Calculated properties

Bi₂TlLiO₆ (space group R3, #146) was studied in r²SCAN + spin-orbit coupling, where its valence spin splitting equals 10 meV, its conduction spin splitting equals 0.00 meV and its conduction spin splitting coefficient α equals 0.06 eV Å.